ScHfZr$_{2}$ [No. 65] was studied in PBEsol, where its electronic density of states near the Fermi level (within about 0.2 eV) equals 1.424 states/eV per atom, its ⟨v$_{F}$⟩ equals 3.596 10⁵ m/s, its G$_{VRH}$ equals 39.60 GPa, its Hill-averaged Young's modulus equals 103.4 GPa, its direction-averaged Drude plasma frequency equals 5.186 eV and its orientationally averaged ρλ figure of merit equals 7.609 10⁻¹⁶ Ω m².